Computed values

r²SCAN gives Tl4TiO4 (space group P2_1/m) a mass density of 7.68 g/cm³, an energy relative to competing phases of 16 meV atom⁻¹ and an atomisation energy per atom of 4.30 eV per atom.